Calculated properties

compound & space group & theory & energy of formation [eV per atom] \\
\hline
tetragonal Ru₂CoNiAl₄ & P4/mmm & OFR2 & -0.64 \\
orthorhombic Sn₃SiO & Cmcm & PBEsol & -0.20 \\